r2SCAN meta-GGA gives Al$_4$Cu$_3$NiY$_2$ [P$\bar{4}$m2] a reflectance (450 nm) of 42 %, a reflectance (550 nm) of 48 %, a reflectance (633 nm) of 65 % and a reflectance (650 nm) of 68 %.